DFT results

Task: estimate the DFT-PBEsol result for Al₂Ga₂B₃N₇ [R3m].
Answer: hole effective mass (harmonic mean over directions) 0.687 m_e

Task: estimate the DFT-r2SCAN result for Ag₂SiSeTe₂ [Cmc2₁].
Answer: hole effective mass (harmonic mean over directions) 0.586 m_e

Task: estimate the DFT-HSE06 result for ordered Si₀.₅Ge₀.₅S₂ [I4̄] (-3% equibiaxial strain in (100), other strain components zero) (remark: doubtful: two programs disagree under PBEsol).
Answer: hole effective mass (harmonic mean over directions) 0.653 m_e

Q: What does DFT-PBEsol give for GaAl₄NP₄ [Imm2] (+2% strain applied along the [001] axis)?
A: The hole effective mass (harmonic mean over directions) is 0.423 m_e, the E_strained − E_unstrained is 1.877 meV atom⁻¹ and the uniaxial stress (+ tensile, − compressive) is 1.745 GPa.

Q: What does DFT-PBEsol give for keatite (silicon(IV) oxide) [P4₃2₁2] (-1.5% strain applied along the [001] axis) (remark: doubtful)?
A: The hole effective mass (harmonic mean over directions) is 3.439 m_e.

Task: estimate the DFT-PBEsol result for ordered PbS₀.₇₅Te₀.₂₅ [C2/c] (remark: doubtful).
Answer: hole effective mass (harmonic mean over directions) 0.112 m_e

Q: What does MGGAC give for ZnLaCsF₆ [P312] (remark: doubtful)?
A: The hole effective mass (harmonic mean over directions) is 8.597 m_e.

Task: estimate the PBEsol+D3 result for wurtzite ZnTe [P63mc].
Answer: hole effective mass (harmonic mean over directions) 0.215 m_e
When ZnTe (phase not stated) is measured, the hole mass is 0.6 m_e (weighted average).

Q: What does DFT-PBEsol give for BiRbS₂ [R3m] (remark: doubtful)?
A: The hole effective mass (harmonic mean over directions) is 1.879 m_e.

Q: What does MS2 give for Sn₃As₄ [P4̄3m]?
A: The hole effective mass (harmonic mean over directions) is 0.374 m_e.

Q: What does DFT-PBEsol give for Zn₃Se₂Te [P3m1]?
A: The hole effective mass (harmonic mean over directions) is 0.201 m_e.

Task: estimate the rVV10 result for C₃H₆CrN₂O₆ [P2₁/m] (remark: doubtful).
Answer: hole effective mass (harmonic mean over directions) 5.105 m_e

Q: What does TM give for GaAlS₂Te [Pmm2] (shear strain of +4.5% between the [100] and [001] directions)?
A: The hole effective mass (harmonic mean over directions) is 2.106 m_e.

Task: estimate the rVV10 result for Mg2Pb4I11Br [Pm].
Answer: hole effective mass (harmonic mean over directions) 0.696 m_e, Hill shear modulus 7.42 GPa, VRH-averaged elastic modulus E 19.49 GPa and ν_VRH 0.313

Q: What does r²SCAN+D3(BJ) give for carbon ditelluride [Pbcn] (under biaxial strain of -1.2% in the (001) plane)?
A: The hole effective mass (harmonic mean over directions) is 0.359 m_e, the E_strained − E_unstrained is 0.457 meV atom⁻¹ and the mean in-plane stress (negative in compression) is -0.180 GPa.

Q: What does GLLB-SC give for C₂H₆N₁₀O₂ [P1̄] (4.5 GPa) (remark: doubtful)?
A: The hole effective mass (harmonic mean over directions) is 2.743 m_e.

Task: estimate the rVV10 result for C₃H₆N₈ [P1̄] (under biaxial strain of +1% in the (001) plane) (remark: doubtful).
Answer: hole effective mass (harmonic mean over directions) 2.794 m_e

Task: estimate the r²SCAN+D3(BJ)-ATM result for C₃H₅N₉ [P1̄] (under biaxial strain of +1.5% in the (001) plane).
Answer: hole effective mass (harmonic mean over directions) 5.540 m_e, E_strained − E_unstrained 0.537 meV atom⁻¹ and mean in-plane stress (negative in compression) 0.557 GPa

Task: estimate the LDA (VWN) result for neon [P6₃/mmc] (remark: doubtful).
Answer: hole effective mass (harmonic mean over directions) 5.667 m_e

Q: What does HISS give for C₁₀H₈BrNO₂S [P1̄] (remark: doubtful)?
A: The hole effective mass (harmonic mean over directions) is 2.683 m_e.

Task: estimate the AM05 result for MgGe₂Sn₂O₅ [Cm] (remark: doubtful: the cell's symmetry or starting geometry may have kept it from a lower structure).
Answer: hole effective mass (harmonic mean over directions) 1.518 m_e

Task: estimate the DFT-r2SCAN result for CrMgF₅ [C2/c] (lattice parameters set to MnCrF₅ values).
Answer: hole effective mass (harmonic mean over directions) 4.794 m_e and largest local spin magnetic moment μ_spin 2.855 μ_B

Task: estimate the PBEsol+D3 result for MgHgGe2P4 [I-4] (+1.2% uniaxial strain along [001]).
Answer: hole effective mass (harmonic mean over directions) 0.290 m_e, E_strained − E_unstrained 0.500 meV atom⁻¹ and uniaxial stress (+ tensile, − compressive) 0.648 GPa

Task: estimate the EV93 result for barium metaniobate [Pmma] (+1.6% equibiaxial strain in (010), other strain components zero) (remark: doubtful).
Answer: hole effective mass (harmonic mean over directions) 2.491 m_e

Q: What does DFT-r2SCAN give for PbTl₂Br₄ [C2/m] (ε = -3.6% along [100], all other strain components zero)?
A: The hole effective mass (harmonic mean over directions) is 0.422 m_e.

Task: estimate the DFT-PBEsol result for GaSc₂YN₄ [Pmmm].
Answer: hole effective mass (harmonic mean over directions) 0.347 m_e, Hill shear modulus 115.8 GPa, VRH-averaged elastic modulus E 290.7 GPa, ν_VRH 0.255 and polycrystalline longitudinal sound velocity 8.041 km/s

Q: What does HSE06+D3(BJ) give for C5H4N2O3Te2 [P-1] (remark: doubtful)?
A: The hole effective mass (harmonic mean over directions) is 2.166 m_e.

Task: estimate the HSE06+D3(BJ) result for SnZr₂S₂Se₄ [P3m1].
Answer: hole effective mass (harmonic mean over directions) 0.293 m_e

Q: What does HSE06+D3 give for phosphoryl tribromide [Pmn2₁] (remark: doubtful)?
A: The hole effective mass (harmonic mean over directions) is 2.208 m_e.

Q: What does DFT-HSE06 give for Li₂MnSiTe₄ [I4̄2m]?
A: The hole effective mass (harmonic mean over directions) is 0.415 m_e and the largest local spin magnetic moment μ_spin is 4.447 μ_B.

Q: What does PBEsol+D3(BJ) give for POI₃ [Pmn2₁]?
A: The hole effective mass (harmonic mean over directions) is 1.377 m_e.

Task: estimate the DFT-r2SCAN result for SiC [P3m1] (+2% uniaxial strain along [1-100]).
Answer: hole effective mass (harmonic mean over directions) 0.615 m_e, median photon energy of the optical transitions 7.899 eV, E_strained − E_unstrained 6.255 meV atom⁻¹ and uniaxial stress (+ tensile, − compressive) 9.732 GPa
In the lab, unstrained SiC (6H, P63mc) shows a hole mass of 1 m_e.